At the HSE12s+SOC level, Hf3SnO8 in P-43m shows a calculated Eg^dir of 6.390 eV. According to r²SCAN, Sc2InGaN4 in Cmmm has a calculated Eg^dir of 1.033 eV. At the r2SCAN-L level, Mg2CdTeO6 in R3 shows a calculated Eg^dir of 2.399 eV. At the PBEsol level, InGa6P5As2 in R3m (uniaxial strain ε = -1.5% along [11-20]) shows a calculated Eg^dir of 0.308 eV. According to PBE0, GaAl4SbAs4 in Imm2 (external pressure of 6 GPa) has a calculated Eg^dir of 1.975 eV. According to PBEsol, NaAg4Cl5 in I4/mmm (uniaxial strain ε = +1.5% along [001]) has a calculated Eg^dir of 2.370 eV. At the HSEsol level, BiN2F5 in Immm ([010]–[100] shear strain: +2.4%) shows a calculated Eg^dir of 4.588 eV. At the GW (G0W0@r2SCAN) level, ZrRu2Si in Fm-3m (uniaxial strain ε = -2% along [001]) shows a calculated Eg^dir of 0.756 eV.